1. tetragonal V2MoSi2 (space group P4/mbm): rMS-RPBEl formation energy -0.43 eV/atom
2. BaTl2As2 (space group R-3m): PBEsol lowest optical phonon at the zone centre (negative if imaginary) 35.37 cm⁻¹
3. orthorhombic Au3Al (space group Immm): PET-OMat-S (machine-learned potential) volume 17.2 Å³/atom
4. Ga3AlN3As (space group Pm), +2.4% biaxial strain in the (001) plane, other dimensions held: mBEEF calculated band gap 0.00 eV